Calculations on ZrAu intermetallic (P4/mmm) with PBEsol yield a V/N of 19.0 Å³ per atom.
Calculations on HfSi2 (C2/c) with OFR2 yield an electronic density of states near the Fermi level (within about 0.4 eV) of 0.262 states/eV per atom.